{"formula": "ZrNbC2", "sg": "R-3m", "case": "(11-20) facet, film thickness 6.4 Å", "xc": "optB88-vdW", "E_vac − EF [eV]": 3.82}
{"formula": "Si3CGe2", "sg": "I-4m2", "case": "(100) facet, film thickness 5.4 Å", "xc": "rev-vdW-DF2", "E_vac − EF [eV]": 5.15}
{"formula": "löllingite (iron diarsenide)", "case": "(100) facet, film thickness 13.1 Å", "xc": "PBEsol", "remark": "doubtful", "E_vac − EF [eV]": 4.76}
{"formula": "GeBi2Se2Te2", "sg": "R3m", "case": "sheet, 2 layers", "xc": "PBE", "remark": "doubtful", "E_vac − EF [eV]": 5.87}
{"formula": "ordered W0.6Mo0.4", "sg": "C2/m", "case": "(001) facet, film thickness 14.9 Å", "xc": "r2SCAN", "E_vac − EF [eV]": 3.79}
{"formula": "WTa3O8", "sg": "Cmmm", "case": "(010) facet, film thickness 3.5 Å", "xc": "PBE", "E_vac − EF [eV]": 5.15}
{"formula": "NiZnSn2", "sg": "P-3m1", "case": "(10-10) facet, film thickness 14.7 Å", "xc": "LDA", "E_vac − EF [eV]": 4.55}
{"formula": "CuO", "sg": "P42/mmc", "case": "(101) surface, 7.7 Å film", "xc": "PW91", "E_vac − EF [eV]": 5.60, "observed": "CuO (C2/c): work function 5.34 eV (photoemission)"}